First-principles data

| formula | symmetry | system | functional | lowest optical phonon at the zone centre (negative if imaginary) [cm⁻¹] |
|---|---|---|---|---|
| CsCrS2O8 | P-3 | - | DFT-PBEsol | 63.44 |
| Sn3SiO8 | I-42m | - | rigid-ion Morse (force field) | -61.78 |
| C₆H₄N₂Se | P2₁/c | at p = 6 GPa | HSE06+D3(BJ) | 44.12 |
| CCl₃F₃Si | C2/m | at p = 1.5 GPa | r2SCAN+D3(BJ) | 19.21 |